| formula | symmetry | functional | N–H nearest-neighbor distance [Å] | H–F nearest-neighbor distance [Å] | V–F nearest-neighbor distance [Å] |
|---|---|---|---|---|---|
| (NH4)2VF5 | Pnma, No. 62 | r²SCAN+U+rVV10 | 1.02 | 1.76 | 1.91 |